First-principles data

At the r2SCAN+rVV10 level, wurtzite gallium(III) antimonide shows an electric field gradient V_zz at Ga of 0.36 ×10²¹ V/m², a Ga quadrupolar asymmetry parameter η_Q of 0.00, a magnitude of the Ga quadrupole coupling constant of 1.50 MHz, a max. NQR freq. (Ga) of 0.750 MHz, an electric field gradient V_zz at Sb of 1.68 ×10²¹ V/m² and a Sb quadrupolar asymmetry parameter η_Q of 0.00. At the r²SCAN level, Mn4 P4 Ti3 in Immm shows an electric field gradient V_zz at Mn of 0.32 ×10²¹ V/m², a Mn quadrupolar asymmetry parameter η_Q of 0.53, a magnitude of the Mn quadrupole coupling constant of 2.52 MHz and a max. NQR freq. (Mn) of 0.720 MHz.